{"formula": "ScMgLuSe4", "sg": "Imma, No. 74", "case": "gap: G0W0, wavelength: 450, thickness: 500", "xc": "r2SCAN with independent particles and G0W0's gap, at 450 nm", "refractive index at 450 nm (for photon energies below the direct gap)": 2.58, "Δn at 450 nm (for hν < direct Eg)": 0.043}
{"formula": "Co6Mn3Ge2As", "sg": "P-3m1, No. 164", "xc": "r2SCAN", "theoretical density [g/cc]": 8.84, "energy relative to competing phases [meV/atom]": 12, "E_coh [eV/atom]": 4.31, "total DOS at the Fermi energy [per eV per atom]": 0.25}